Calculated properties

Within GGA-PBEsol, ordered YSc<sub>0.5</sub>Ga<sub>0.5</sub>N<sub>2</sub> in C2/m is found to have a directionally averaged hole effective mass (harmonic mean) of 0.477 m0, a G<sub>Hill</sub> of 91.41 GPa, a Hill Young's modulus E<sub>H</sub> of 234.4 GPa, a ν<sub>VRH</sub> of 0.282 and a polycrystalline longitudinal sound velocity of 7.179 km s⁻¹.